Simulation summary

The recoil ejection of TiH from the surface of initially clean TiN(100) with 2.8 H atoms added per nm² (COM kick to TiH along the outward normal, 5 Ti-N bonds to slab, group's Ti at depth 1.74 Å from topmost atom, A_cell = 0.71 nm², T = 0 K) was studied in r2SCAN molecular dynamics (remark: not checked against measurements), where its estimated asymptotic outward kinetic energy of TiH for an initial recoil energy of 8.873 eV equals 0.06 eV, its estimated asymptotic outward kinetic energy of TiH for an initial recoil energy of 9.361 eV equals 0.65 eV and its estimated asymptotic outward kinetic energy of TiH for an initial recoil energy of 12.21 eV equals 3.33 eV.

a Si dangling bond (backed by one Ge, one O and one Si) near the interface of SiO2 on Si0.5Ge0.5(001) strained to Si (0.7 Å into the Si0.5Ge0.5 from interface 2, total charge 0, reaction: Si• + H2O → Si-OH + H) was studied in r2SCAN meta-GGA (remark: one path at one site in one model; the released atom ends up bonded, not free; the bonds that change differ from those named; only one step of a longer route, starting from an intermediate; not checked against measurements), where its TS energy referenced to the separated reactants, neutral dangling bond and gas-phase H2O equals 0.58 eV and its final-state energy, EFS, with the bare neutral dangling bond and H2O in the gas phase as the energy zero equals -0.25 eV.